Computed values

According to GW (G0W0@PBE), SnSSe (space group P63mc, #186) (+3% biaxial strain in the (0001) plane) has a theoretical minimum direct energy gap of 1.370 eV.